First-principles data

With PW6B95-D3(BJ)//ωB97X-D3(BJ), we obtain for the vapor-phase conversion of NbCl5 to Nb(CH3CH(CH3)O)Cl4 by protonolysis with CH3CH(CH3)OH (byproduct HCl) (remark: the same calculation in ωB97M-V missed its lab check on transition metals' reaction enthalpies) a ΔH_rxn at 298 K of -39.6 kJ/mol. With ωB97M-V//ωB97X-D3(BJ), we obtain for the gas-phase oxidative addition Rh(CH2CHCH2)(CO) + NH3 → RhH(CH2CHCH2)(NH2)(CO) (remark: this method missed its lab check on transition metals' reaction enthalpies) a ΔH_rxn at 298 K of 10.1 kJ/mol, a Gibbs free energy of reaction at 100 °C and 1 bar of 66.8 kJ/mol, a Gibbs free energy of reaction at 200 °C and 1 bar of 81.8 kJ/mol, a Gibbs free energy of reaction at 300 °C and 1 bar of 96.5 kJ/mol and a Gibbs free energy of reaction at 400 °C and 1 bar of 111.0 kJ/mol. With optB88-vdW//PBE0-D3(BJ), we obtain for the gas-phase reaction CF4 → CF3 + F an enthalpy of reaction at 298 K of 534.8 kJ/mol. Calculations on the gas-phase formation of Zn(HCOO)(CH3) and CH4 from Zn(CH3)2 and HCOOH by protonolysis with PBE0-D3(BJ)//ωB97X-D3(BJ) yield a ΔH_rxn at 298 K of -117.3 kJ/mol. Calculations on the gas-phase reaction cymene → cyclo[C(C(CH2)(CH3))CHCHC(CH3)CHCH] + H2 (cymene: p-cymene) with CCSD(T)//PBE0-D3(BJ) (remark: not checked against measurements) yield an enthalpy of reaction at 298 K of 114.9 kJ/mol. With ωB97M(2)//PBE0-D3(BJ), we obtain for the gas-phase reaction SnEt4 → SnHEt3 + C2H4 (remark: not checked against measurements) an enthalpy of reaction at 298 K of 109.6 kJ/mol. Calculations on the gas-phase reaction GeMe3(OEt) → GeMe3(OH) + C2H4 with ωB97M(2)//PBE0-D3(BJ) (remark: not checked against measurements) yield an enthalpy of reaction at 298 K of 59.0 kJ/mol. Calculations on the gas-phase formation of Rh(HCOO)(CO)2 and CH3CHCH2 from Rh(CH2CHCH2)(CO)2 and HCOOH by protonolysis with r2SCAN-D4//ωB97X-D3(BJ) (remark: the same calculation in ωB97M-V missed its lab check on transition metals' reaction enthalpies) yield a ΔH_rxn at 298 K of -5.9 kJ/mol. With CCSD(T)//PBE0-D3(BJ), we obtain for the gas-phase reaction HCOOH → H2O + CO (remark: not checked against measurements) an enthalpy of reaction at 298 K of 20.9 kJ/mol. Calculations on the gas-phase reaction GeMe3(NEtMe) → GeHMe3 + MeN=CHMe with r2SCAN-D4//PBE0-D3(BJ) (remark: not checked against measurements) yield an enthalpy of reaction at 298 K of 79.3 kJ/mol. With r2SCAN-D4//ωB97X-D3(BJ), we obtain for the gas-phase reaction Ru(C2H5)Cp(CO)2 + cyclo[OSiH2OSiH2] → Ru(OSiH2OSiH2CH2CH3)Cp(CO)2 (second reactant: a molecular model of a siloxane ring of two Si; surface modeled: silica) (remark: not checked against measurements) a ΔH_rxn at 298 K of -28.2 kJ/mol. Calculations on the ligand-exchange reaction RuOF4 + SiH3N(CH3)2 → RuO(N(CH3)2)F3 + SiH3F in the gas phase with ωB97M-V//ωB97X-D3(BJ) (remark: not checked against measurements) yield a ΔH_rxn at 298 K of -179.4 kJ/mol, a Gibbs free energy of reaction at 100 °C and 1 bar of -178.6 kJ/mol, a Gibbs free energy of reaction at 200 °C and 1 bar of -177.9 kJ/mol, a Gibbs free energy of reaction at 300 °C and 1 bar of -177.1 kJ/mol and a Gibbs free energy of reaction at 400 °C and 1 bar of -176.2 kJ/mol.